compound & symmetry & method & crystal density [g cm⁻³] & decomposition energy (negative if stable) [meV per atom] & crystal binding energy relative to isolated atoms [eV/atom] \\
\hline
IBrCl & C2/m & r2SCAN+rVV10 & 3.77 & 88 & 1.52 \\